Q: What does DFT-LDA give for monoclinic (P21/c) ZrO2 with Al on 6.25% of the cation sites and compensating vacancies on 1.56% of the O sites (clamped to the polar phase's (001) plane at +3% biaxial strain, in its own lowest orientation, one quasi-random Zr30Al2O63 cell) (remark: not checked against measurements)?
A: The mean static permittivity (at fixed strain) is 19.1, the static permittivity normal to the film (at fixed strain, with its long axis in the film's plane and its twofold axis in the film's plane) is 21.1, the mean optical permittivity is 5.14, the lowest principal static permittivity (at fixed strain) is 16.5, the middle principal static permittivity (at fixed strain) is 19.7 and the highest principal static permittivity (at fixed strain) is 21.3.

Task: estimate the r²SCAN+rVV10 result for polar orthorhombic Hf₀.₅Zr₀.₅O₂ whose cation sites are 3.12% La and 3.12% Al, with 1.56% of the O sites vacant to compensate (zero external stress, random alloy modelled by one Hf₁₅Zr₁₅LaAlO₆₃ SQS).
Answer: mean static permittivity (at fixed strain) 23.2, static permittivity along the long axis a (at fixed strain) 20.8, static permittivity along b (at fixed strain) 23.8 and static permittivity along the polar axis c (at fixed strain) 24.9

Task: estimate the DFT-LDA result for tetragonal P42/nmc Hf₀.₅Zr₀.₅O₂ with Al substituting 6.25% of the cation sites and charge-compensating vacancies on 1.56% of the O sites (-3% biaxial strain relative to the polar phase's (111) plane, lowest-energy orientation for this phase, one Hf₁₅Zr₁₅Al₂O₆₃ SQS cell) (remark: the same calculation in r2SCAN+rVV10 missed its lab check; the tetragonal cell is distorted, and is tetragonal only on average; functionals disagree widely).
Answer: mean static permittivity (at fixed strain) 53.1, static permittivity normal to the film (at fixed strain, with its fourfold axis at about 55° to the film's normal) 76.7, lowest principal static permittivity (at fixed strain) 19.4, middle principal static permittivity (at fixed strain) 36.9 and highest principal static permittivity (at fixed strain) 103.0

Q: What does r²SCAN+rVV10 with PBEsol's Born charges and ε∞ give for a (111) superlattice of rock-salt MgO and CaO (1 and 1 cation planes in turn, stress-free, space group R-3m, pseudocubic axes a ≤ b ≤ c, single domain at 0 K and fixed strain) (remark: not checked against measurements; r2SCAN+rVV10 misses the rise in permittivity seen in real (Be,Mg)O films)?
A: The mean static permittivity is 12.7, the static permittivity normal to the layers is 12.5, the static permittivity along a is 12.7, the static permittivity along b is 12.7 and the static permittivity along c is 12.7.

Q: What does DFT (PBEsol) give for (Ga, V)-codoped t-Hf₀.₅Zr₀.₅O₂ (P42/nmc) with dopants on 9.38% and 9.38% of cation sites, respectively (zero external stress, random alloy modelled by one Hf₁₃Zr₁₃Ga₃V₃O₆₄ SQS) (remark: the same calculation in r2SCAN+rVV10 missed its lab check; the tetragonal cell is distorted, and is tetragonal only on average)?
A: The mean static permittivity (at fixed strain) is 31.1, the lowest principal static permittivity (at fixed strain) is 19.4, the middle principal static permittivity (at fixed strain) is 31.7 and the highest principal static permittivity (at fixed strain) is 42.2.

Q: What does r2SCAN meta-GGA give for iron-doped Hf₀.₅Zr₀.₅O₂, monoclinic P21/c polymorph, 6.25% cation-site substitution, 1.56% of O sites vacant as compensation (zero external stress, random alloy modelled by one Hf₁₅Zr₁₅Fe₂O₆₃ SQS)?
A: The mean static permittivity (at fixed strain) is 19.2, the lowest principal static permittivity (at fixed strain) is 16.3, the middle principal static permittivity (at fixed strain) is 20.0 and the highest principal static permittivity (at fixed strain) is 21.2.

Q: What does r2SCAN meta-GGA give for Sr-substituted polar orthorhombic ZrO₂ with Sr on 3.12% of cation sites and 1.56% of the O sites vacant to compensate it ((111) film, in-plane biaxial strain 0%, a single quasi-random Zr₃₁SrO₆₃ configuration) (remark: not checked against measurements)?
A: The mean static permittivity (at fixed strain) is 26.0, the static permittivity normal to the film (at fixed strain) is 26.5, the mean optical permittivity is 4.97, the static permittivity along the long axis a (at fixed strain) is 22.1, the static permittivity along b (at fixed strain) is 27.4 and the static permittivity along the polar axis c (at fixed strain) is 28.5.

Q: What does DFT-LDA give for defective rutile TiO₂ with 2 O substituted by N and 1 additional O atom removed in a cell of 16 formula units (single-domain Cm phase, lowest-energy configuration sampled, clamped at its stress-free lattice, 0 K, parent rutile axes ordered a ≤ b) (remark: the same calculation in r2SCAN+rVV10 missed its lab check; the cell is polar, so this may be a frozen ferroelectric's response; undoped rutile TiO2 comes out much too soft)?
A: The mean static permittivity is 225, the static permittivity along a is 156, the static permittivity along b is 156 and the static permittivity along c is 361.